Computed values

formula, space group, functional, dip position in the reflection spectrum [nm], reflectance at the dip minimum [%]
Ru2GeP, P2_1/c, r2SCAN meta-GGA, 740, 44
Al3IrZr3Si2, P-62m, r2SCAN meta-GGA, 490, 47
Ag2RhMg6, P-3m1, r2SCAN meta-GGA, 740, 63
Ta2YN4, Cmcm, r2SCAN meta-GGA, 630, 27
AlNiMn2, F-43m, r2SCAN meta-GGA, 520, 43
FeMoSi, F-43m, r2SCAN meta-GGA, 480, 52
AgBaS5, C2/c, r2SCAN+rVV10, 680, 13
Rh2Zr3Sc2, C2/m, r2SCAN meta-GGA, 440, 46